First-principles data

germanium monotelluride (GeTe), nanosheet by rev-vdW-DF2 → computed band gap 0.91 eV
ordered GeS0.25Se0.5Te0.25 (space group Pm, no. 6), +1.2% strain applied along the [100] axis by PBE0@PBE → computed band gap 1.72 eV